DFT results

At the r2SCAN level, Ge-substituted AlN (P63mc, Al-site dopant fraction 2.78%, dopant concentration 1.3×10²¹ cm⁻³) (periodic array of neutral dopants, at the undoped r2SCAN lattice, no spin-orbit coupling) (remark: not checked against measurements) shows a calculated centroid of the majority-spin Ge s-derived in-gap level, measured from the valence band maximum of 3.83 eV, a calculated bottom of the majority-spin Ge s level in the gap above the valence band edge of 3.63 eV, a calculated top of the majority-spin Ge s level in the gap above the valence band edge of 3.92 eV, a fractional occupation of the majority-spin Ge s level within the gap of 100 % and a share on Ge of the majority-spin Ge s level in the gap of 34 %.